Computed values

Within r2SCAN on HSE06 geometries, a defect pair of N incorporated on the O sublattice and Nb incorporated on the Zr sublattice in monoclinic zirconium dioxide (charge +1, spin 1/2, on the O site with 3 Zr at a mean 2.09 Å, about C1 symmetry, nucleus: Nb with 6 O at 1.91 to 2.23 Å and 1 N at 2.02 Å, part of the defect, 2.02 Å from the atom with the most spin) (remark: not checked against measurements; this charge is never the stable one; the sign means little, as η is near 1) is found to have a ⁹³Nb quadrupole coupling constant e²Qq/h of 53.4 MHz.
Within HSE06 hybrid DFT, a defect pair of Ba incorporated on the Hf sublattice and Nb incorporated on the Hf sublattice in monoclinic hafnia (charge 0, spin 1/2, about C1 symmetry, nucleus: Nb with 7 O at 1.82 to 2.28 Å, part of the defect, 4.68 Å from the atom with the most spin) (remark: not checked against measurements; this charge is never the stable one) is found to have a ⁹³Nb quadrupole coupling constant e²Qq/h of 93.8 MHz and an electric field gradient asymmetry parameter of 0.71.